DFT results

| Compound | System | Theory | Net spin on all the Si atoms [electrons] | Net spin on all the Tc atoms [electrons] |
|---|---|---|---|---|
| silicon (Si) | substitutional Tc dopant, 0 charge state, electron spin 1/2, approximately tetragonal (D2d) center | r2SCAN on HSE06 geometries | 0.10 | 0.90 |